First-principles data

SbB₅O₈F₂ (No. 36) by r2SCAN meta-GGA -> total magnetic moment per atom 0.00 μ_B/atom